Within r²SCAN with spin–orbit coupling, conduction-band electrons in ordered Sr0.75Ca0.25O (Cmmm) is found to have a Seebeck coefficient S at T = 600 K and doping concentration 1e+18 cm⁻³ of -606 uV/K, a Seebeck coefficient S at T = 600 K and doping concentration 1e+19 cm⁻³ of -409 uV/K, a Seebeck coefficient S at T = 600 K and doping concentration 1e+20 cm⁻³ of -220 uV/K and a Seebeck coefficient S at T = 600 K and doping concentration 1e+21 cm⁻³ of -74 uV/K.
P-type carriers in double perovskite Sr2ScNbO6 (P21/c) was studied in r²SCAN with spin–orbit coupling, where its Seebeck coefficient S at T = 300 K and doping concentration 1e+18 cm⁻³ equals 792 uV/K, its Seebeck coefficient S at T = 300 K and doping concentration 1e+19 cm⁻³ equals 593 uV/K, its Seebeck coefficient S at T = 300 K and doping concentration 1e+20 cm⁻³ equals 396 uV/K and its Seebeck coefficient S at T = 300 K and doping concentration 1e+21 cm⁻³ equals 202 uV/K.